thallium copper tin fluoride TlCu2SnF8 (space group P-1) / r²SCAN / m(Cu): 0.42 Bohr magnetons
CoNi5Rh2 intermetallic (space group I4/mmm) / r²SCAN / m(Co): 2.10 Bohr magnetons / m(Rh): 0.87 Bohr magnetons
Cr5Te2Se6 (space group C2/m) / r²SCAN / m(Te): -0.22 Bohr magnetons
molybdenum iron nickel nitride Mo3FeNiN (space group P213) / r²SCAN / m(Mo): -0.05 Bohr magnetons / m(Fe): 2.89 Bohr magnetons / m(Ni): 0.26 Bohr magnetons
VHCl4 (space group C2/c) / r²SCAN+U+rVV10 / m(V): 1.76 Bohr magnetons
NiPd4Pt intermetallic (space group P2/m) / r²SCAN / m(Ni): 1.22 Bohr magnetons / m(Pt): 0.36 Bohr magnetons
ScFeGa2 (space group Cmcm) / r²SCAN / m(Sc): -0.12 Bohr magnetons / m(Fe): 2.44 Bohr magnetons
sodium chromium neptunium sulfide Na3CrNp3S8 (space group R-3m) / r²SCAN / m(Cr): 2.95 Bohr magnetons / m(Np): 3.41 Bohr magnetons
Li2US3 (space group C2/m) / r²SCAN / m(U): 1.91 Bohr magnetons
Cm2SiAt2 (space group P-3m1) / r²SCAN+rVV10 / μCm: 6.80 Bohr magnetons / m(Si): -0.16 Bohr magnetons / m(At): -0.04 Bohr magnetons
potassium copper nickel fluoride KCuNiF6 (space group Imma) / r²SCAN+U / m(Cu): 1.18 Bohr magnetons / m(Ni): -1.64 Bohr magnetons
Mo2Fe3Co intermetallic (space group P63/mmc) / r²SCAN / m(Mo): 0.13 Bohr magnetons / m(Fe): 2.70 Bohr magnetons / m(Co): 1.85 Bohr magnetons
MgCo4Zn8 intermetallic (space group I4/mmm) / r²SCAN / m(Co): 1.51 Bohr magnetons
C10H18Cl4CuN4 (space group P-1) / r²SCAN+rVV10 / m(Cu): 0.58 Bohr magnetons
quadruple perovskite NaMn7O12 (space group Im-3) / r²SCAN+U / m(O): -0.04 Bohr magnetons
copper manganese sulfide CuMnS4 (space group P21/c) / r²SCAN / m(Cu): -0.16 Bohr magnetons / m(Mn): 4.10 Bohr magnetons
Sc4CoCu2Ga (space group R-3m) / r²SCAN / m(Co): 1.30 Bohr magnetons / m(Cu): -0.03 Bohr magnetons
Ra2Eu(BO3)2 (space group C2/m) / r²SCAN / m(Eu): 6.70 Bohr magnetons
MnFe3V2(PO4)6 (space group P1) / r²SCAN+U / m(Mn): -3.28 Bohr magnetons
chromium tin oxide CrSnO4 (space group C2/m) / r²SCAN+U / m(Cr): 1.81 Bohr magnetons
lithium lead neptunium telluride LiPb2NpTe4 (space group P2/m) / r²SCAN+rVV10 / m(Np): 3.83 Bohr magnetons
copper nickel vanadium oxide CuNiV4O12 (space group C2) / r²SCAN+U / m(Cu): 0.69 Bohr magnetons / m(Ni): 1.68 Bohr magnetons
Mg4HfAg5 intermetallic (space group P4/mmm) / r²SCAN / m(Hf): 0.37 Bohr magnetons
Ba3PbFe2O9 (space group P-3m1) / r²SCAN+U / m(Fe): 3.57 Bohr magnetons
potassium americium bromide KAm2Br6 (space group P-31m) / r²SCAN+rVV10 / m(Am): 6.24 Bohr magnetons
SrLa2Co intermetallic (space group P-3m1) / r²SCAN / m(Sr): 0.06 Bohr magnetons / m(Co): 0.07 Bohr magnetons
strontium scandium rhodium boride SrScRh6B4 (space group Pmmm) / r²SCAN / m(Sc): 0.21 Bohr magnetons
chromium titanium vanadium telluride CrTiVTe4 (space group Cm) / r²SCAN / m(Cr): 3.41 Bohr magnetons / m(Ti): 0.98 Bohr magnetons / m(V): 2.44 Bohr magnetons
KU(BO3)2 (space group R-3) / r²SCAN+U / m(U): 0.91 Bohr magnetons
rubidium barium uranium iodide RbBaUI6 (space group P-31c) / r²SCAN+U / m(U): 2.87 Bohr magnetons
La5Pb3C (space group P63/mcm) / r²SCAN / m(Pb): 0.05 Bohr magnetons / m(C): 0.06 Bohr magnetons
Na4CoPoO6 (space group P2/c) / r²SCAN+U / m(Co): 2.62 Bohr magnetons